| compound | symmetry | case | functional | remark | result | expt. |
|---|---|---|---|---|---|---|
| trigonal BaAgCuSiTe4 | P3_1 | - | r2SCAN | - | formation energy from the elements -0.63 eV per atom | - |
| rhombohedral LuVSe2 | R-3m | - | r2SCAN | - | formation energy from the elements -1.33 eV per atom | - |
| AgInTe2 | I-42d | temperature: 300 | r2SCAN | - | lattice thermal conductivity along the c axis at 300 K (BTE, r2SCAN) 1.97 W/m-K | thermal conductivity = 0.8 W/(m K) (chalcopyrite, polycrystal, total thermal conductivity) |
| Pb3SnGe4Te8 | R3m | - | r2SCAN+rVV10 | - | bulk modulus B 37 GPa | - |
| cubic MgGa3 | Pm-3m | - | r2SCAN | - | atomic volume 17.8 Å3/atom | - |
| Zn2PdAuO4 | P2/m | (101) surface | r2SCAN | may be polar | E_surf 1.04 J m⁻² | - |
| CuAuSiTe3 | Cc | - | r2SCAN | - | formation energy from the elements -0.06 eV per atom | - |
| orthorhombic ClF3 | Pnma | - | HSE06 | - | calculated electronic band gap 4.88 eV | - |